Formula	Space group	Functional	Result
RhPCl2	P3m1	r²SCAN+rVV10	hole effective mass in the ab plane 2.2 m_0; mh* along c 2.4 m_0
tetragonal Hf-Zr-Ag compound HfZrAg₄	P4/mmm, #123	r2SCAN meta-GGA	n(Hf 5d) per atom summed over filled states 3.2; occupied Hf 5d band center relative to the Fermi level -2.58 eV; n(Zr 4d) per atom summed over filled states 3.2; occupied Zr 4d band center relative to the Fermi level -2.25 eV; n(Ag 4d) per atom summed over filled states 9.7; occupied Ag 4d band center relative to the Fermi level -5.71 eV
monoclinic LiSn₂IBr₄	C2/m, #12	r²SCAN+rVV10	average Bader volume of Li 3.9 Å³; average Bader volume of Sn 23.5 Å³; average Bader volume of I 42.4 Å³; average Bader volume of Br 35.1 Å³
Sr2Pd3PtSb4	P-4m2	r2SCAN meta-GGA	DOS at EF 0.41 per eV per atom